Calculated properties

With a mean-field microkinetic model on optB88-vdW//rev-vdW-DF2 (worse than guessing on published processes), we obtain for thermal ALD of MoSi2 on Mo/Si-terminated tetragonal MoSi2(110) from Mo(N(CH3)2)4, then SiH4, then H2 (doses: 10 Pa for 2 s then 100 Pa for 10 s then 100 Pa for 10 s, with 5 s purges) (remark: this model missed its lab check; growth from the precursor alone may be false; the model has no sink for the precursor's carbon, so any that stays limits growth; self-limited growth, with solid Si3N4 favoured) a net Mo gain per ALD cycle at a substrate temperature of 200 °C of 0.74 atoms/nm² and a net Si gain per ALD cycle at a substrate temperature of 200 °C of 1.5 atoms/nm². Calculations on Mo growth on Mo(321) by thermal ALD, half-cycle A: MoCl<sub>5</sub>, half-cycle B: Al(CH<sub>3</sub>)<sub>3</sub> (doses: 10 Pa for 2 s then 100 Pa for 10 s, with 5 s purges) with a mean-field microkinetic model on rev-vdW-DF2 (worse than guessing on published processes) (remark: this model missed its lab check; every site acts as a step edge in the model; saturation is unsure, as dense layers rebuild the surface; no growth of Mo, with solid C favoured; that may be false, as this functional puts deposition too far uphill) yield a net Mo gain per ALD cycle at a substrate temperature of 100 °C of 0.00 atoms/nm², a net Mo gain per ALD cycle at a substrate temperature of 200 °C of 0.00 atoms/nm², a net Mo gain per ALD cycle at a substrate temperature of 300 °C of 0.00 atoms/nm² and a net Mo gain per ALD cycle at a substrate temperature of 400 °C of 0.00 atoms/nm².